First-principles data

| formula | symmetry | method | temperature coefficient of resistance (TCR) at 300 K [% per K] | resistivity ρ at T = 77 K [μΩ-cm] | 300 K resistivity of a 8 nm line along the most conductive of the three axes [μΩ-cm] | electronic mean free path λ at T = 300 K weighted by contribution to the current [nm] | Drude relaxation time at 300 K [fs] | κ_e (Wiedemann–Franz, 300 K) [W/m·K] |
|---|---|---|---|---|---|---|---|---|
| PtSbSe | P213 | PBEsol with spin–orbit coupling | 0.35 | 9.3 | 85 | 5.8 | 9.3 | 15 |
| intermetallic ScIr2In | P4/mmm | DFT-r2SCAN | 0.35 | 1.9 | 20 | 33 | 43 | 71 |
| LaSn2 | Cmmm | PBEsol with spin–orbit coupling | 0.34 | 8.0 | 46 | 5.0 | 7.7 | 20 |
| BaSc2Sb2O | P4/mmm | DFT-r2SCAN | 0.39 | 6.9 | 56 | 13 | 27 | 13 |
| ruthenium palladium phosphide RuPdP | F-43m | DFT-r2SCAN | 0.38 | 0.68 | 17 | 19 | 23 | 140 |
| zirconium sulfide Zr3S | Cmcm | DFT-r2SCAN | 0.37 | 9.8 | 85 | 4.1 | 11 | 11 |
| Pr2InGe2 | P4/mbm | DFT-r2SCAN | 0.35 | 10 | 47 | 4.6 | 8.0 | 14 |
| A15 V3Sb | - | DFT-r2SCAN | 0.39 | 13 | 160 | 3.1 | 12 | 5.9 |
| α-V3S | - | DFT-r2SCAN | 0.39 | 20 | 140 | 1.3 | 6.9 | 3.9 |
| zirconium copper oxide Zr3CuO | Cmcm | DFT-r2SCAN | 0.36 | 16 | 59 | 2.3 | 5.7 | 8.0 |
| Ti5CN4 | R-3m | DFT-r2SCAN | 0.45 | 1.3 | 28 | 4.3 | 6.1 | 38 |
| intermetallic Ta4NbW | P4/mmm | DFT-r2SCAN | 0.35 | 2.8 | 19 | 4.1 | 5.9 | 46 |
| Y4SiSe2S | P2/m | DFT-r2SCAN | 0.37 | 3.6 | 44 | 8.8 | 12 | 31 |
| platinum thallium silicide Pt5TlSi | P4/mmm | PBEsol with spin–orbit coupling | 0.35 | 5.6 | 38 | 6.5 | 12 | 27 |
| Sc5AsS5 | C2/m | DFT-r2SCAN | 0.39 | 2.5 | 36 | 8.7 | 14 | 29 |
| Nb3Au2 | I4/mmm | PBEsol with spin–orbit coupling | 0.36 | 4.3 | 37 | 5.4 | 9.6 | 26 |
| scandium zinc nitride Sc3Zn3N | Fd-3m | DFT-r2SCAN | 0.40 | 9.8 | 140 | 4.6 | 19 | 7.5 |
| iridium monoboride (IrB) | Cmcm | PBEsol with spin–orbit coupling | 0.39 | 2.1 | 24 | 28 | 34 | 58 |
| Nb2BN | Cmcm | DFT-r2SCAN | 0.40 | 2.9 | 30 | 8.0 | 9.1 | 31 |
| scandium gallium nitride Sc2GaN | R-3m | DFT-r2SCAN | 0.38 | 5.3 | 39 | 4.4 | 7.5 | 23 |
| Sc2GeSe | R-3m | DFT-r2SCAN | 0.38 | 2.7 | 78 | 20 | 32 | 29 |
| scandium nickel silicide Sc2Ni3Si | P63/mmc | DFT-r2SCAN | 0.38 | 2.8 | 21 | 7.5 | 20 | 30 |
| intermetallic TaNb2Sn | P42/mmc | DFT-r2SCAN | 0.35 | 24 | 130 | 1.1 | 2.9 | 5.7 |
| intermetallic SrMg2Au | Cmcm | DFT-r2SCAN | 0.36 | 3.2 | 26 | 11 | 15 | 41 |
| Sc3GeSe2 | Immm | DFT-r2SCAN | 0.38 | 2.3 | 30 | 10 | 16 | 37 |
| strontium platinum germanide SrPtGe3 | I4mm | PBEsol with spin–orbit coupling | 0.36 | 3.8 | 42 | 9.0 | 11 | 33 |
| ordered Hf0.25Ti0.75N | Cmmm | PBEsol with spin–orbit coupling | 0.43 | 1.5 | 22 | 4.0 | 5.5 | 41 |
| YCoGe2 | Cmcm | DFT-r2SCAN | 0.36 | 3.5 | 22 | 6.6 | 11 | 35 |
| intermetallic SrAuIn3 | I4mm | DFT-r2SCAN | 0.34 | 3.3 | 30 | 9.9 | 9.8 | 48 |
| nickel zinc germanide Ni2ZnGe | Fm-3m | DFT-r2SCAN | 0.35 | 3.0 | 27 | 6.3 | 6.7 | 49 |
| Sr3Mg6In5 | Immm | DFT-r2SCAN | 0.35 | 9.8 | 57 | 5.4 | 8.3 | 15 |
| intermetallic YPt4Au | F-43m | PBEsol with spin–orbit coupling | 0.34 | 11 | 66 | 2.9 | 5.2 | 15 |